First-principles data

Compound; Space group; System; Theory; Result
CaZnGa3; No. 119; (100) slab, 4.2-Å-thick slab; LDA; work function φ 3.97 eV
HgBi2; No. 164; (11-20) slab, 9.0-Å-thick slab; r2SCAN; E_vac − E_VBM 4.38 eV